amorphous SiO2 on rutile SnO2(101), mean line of the regular Sn atoms inside the rutile SnO2 in a stack by PBEsol on HSE06 geometries (remark: one small model of the interface) => standard deviation of the site-resolved initial-state Sn 3d XPS shifts 0.10 eV